DFT-PBEsol gives a neutral Mo-on-Si antisite (next to 10 Mo) in Mo10Si5P (C2) (32-atom cell) a density of states within about 0.4 eV of the Fermi level of 0.683 states/eV per atom.